Computed values

1. single Au adatom on the Mo(110) surface: PBEsol (remark: the same calculation in r2SCAN+rVV10 missed its lab check on metal adatoms) adsorption energy from the free atom (negative if bound) -4.071 eV
2. single ruthenium adatom on ruthenium (0001) with iridium on a quarter of the top-layer lattice sites: RPBE (remark: the same calculation in r2SCAN+rVV10 missed its lab check on metal adatoms; functionals disagree on its spin; the added element's arrangement is assumed) adsorption energy from the free atom (negative if bound) -4.644 eV
3. single adatom of Mo on Cu(111) with one quarter of its top-layer sites taken by Ag: PBEsol (remark: the same calculation in r2SCAN+rVV10 missed its lab check on metal adatoms; the added element's arrangement is assumed) adsorption energy from the free atom (negative if bound) -3.083 eV
4. isolated ruthenium adatom on the (110) surface of tungsten subjected to 1.5% tensile biaxial strain: PBEsol (remark: the same calculation in r2SCAN+rVV10 missed its lab check on metal adatoms) adsorption energy from the free atom (negative if bound) -7.682 eV